the B2 GaCo(110) surface in Pm-3m, cubic (4.1 Å film) was studied in LDA (VWN) (remark: doubtful: it includes the strain energy of another functional's geometry), where its surface energy σ equals 2.12 J/m^2. Within PBEsol, the (010) surface of TaW in Cmme (6.9 Å film) is found to have a surface energy σ of 3.16 J/m^2. Within PBE, the (001) surface plane of Ir2Pd3 intermetallic in Immm, orthorhombic (13.6 Å film) (remark: doubtful: it includes the strain energy of another functional's geometry) is found to have a surface energy σ of 1.75 J/m^2. Within PBE, the (001) surface of MnP-type PdSi in Pnma (15.2 Å film) (remark: doubtful: it includes the strain energy of another functional's geometry) is found to have a surface energy σ of 1.59 J/m^2.